Computed values

* YFe3Ga2 (P6/mmm): DFT (r2SCAN) Bader volume averaged over Y sites 15.3 Å^3, Bader volume averaged over Fe sites 15.3 Å^3, Bader volume averaged over Ga sites 15.9 Å^3
* CoSb2F12 (No. 2): r2SCAN+U+rVV10 formation energy -2.46 eV/atom
* Ba4Pd3 (No. 166): DFT (r2SCAN) elastic shear modulus 11.1 GPa, modulus of elasticity in tension 29.7 GPa, Poisson ratio 0.33, ρ_calc 6.20 g/cm³, bulk modulus under hydrostatic loading 29.4 GPa, AU 1.7
* TiCr4Al (No. 216): DFT (r2SCAN) real part of the dielectric function at 633 nm -3.4, imaginary part of the dielectric function at 633 nm 35
* BaAgAl (No. 12): DFT (r2SCAN) elastic stiffness constant C46 -1.8 GPa
* CrMnRhZn (No. 216): r2SCAN + SOC Cr orbital moment for magnetization along the a axis -0.006 μB, Mn orbital moment for magnetization along the a axis 0.010 μB, Rh orbital moment for magnetization along the a axis 0.004 μB
* Bi2MgS4 (No. 12): DFT (r2SCAN) Bader volume averaged over Bi sites 23.2 Å^3, Bader volume averaged over Mg sites 5.9 Å^3, Bader volume averaged over S sites 29.6 Å^3
* SrMg9Pt2 (No. 141): DFT (r2SCAN) CIELAB lightness L* 88, a* value -1, b* value 5, colour coordinate C* (CIELAB) 5
* CsPmMnBr6 (P312): r2SCAN+U+rVV10 shifted to the HSE06 gap n⊥c (λ = 589 nm) 1.79, refractive index nc at 589 nm 1.77
* Hf8C3N3S2 (No. 164): DFT (r2SCAN) shortest Hf–C distance 2.22 Å, shortest Hf–N distance 2.24 Å, shortest Hf–S distance 2.62 Å
* Au3Zn2In2 (No. 12): DFT (r2SCAN) formation energy -0.19 eV/atom
* Te (No. 221): r2SCAN+rVV10 450 nm reflectance 97 %, 550 nm reflectance 97 %, 633 nm reflectance 98 %, 650 nm reflectance 98 %